Computed values

crystal & space group & system & method & atomic volume [A^3/atom] \\
\hline
intermetallic Co₂Fe₃ & C2/m & +2.4% (001) biaxial strain & PBEsol & 11.3 \\